Calculated properties

bare W(110) versus amorphous SiO2 with 4.1 OH per nm², initial uptake of (cyclopentadienyl)trimethoxohafnium after the inhibitor bis(dimethylamino)dimethylsilane (100 Pa; a full layer wherever it stays), precursor at 10 Pa
functional: transition-state theory on r²SCAN+rVV10 (no better than guessing on published processes)
remark: this method missed its lab check on sticking probabilities; first steps on ideal surfaces, not a film's selectivity; one patch of a glass that a learned potential made; the slab has a lower form; this approach missed its lab check on selectivity; uptake on SiO2 is rough; uptake on W(110) is rough
log10(R_W(110)/R_SiO₂) for uptake at 150 °C: -9.0
log10(R_W(110)/R_SiO₂) for uptake at 250 °C: -7.6
log10(R_W(110)/R_SiO₂) for uptake at 350 °C: -6.5